{"compound": "In5CuK4Se10", "space_group": "Cc, no. 9", "method": "a switching path (energies and Berry phases in r2SCAN)", "ideal switching field [MV/cm]": 25.6}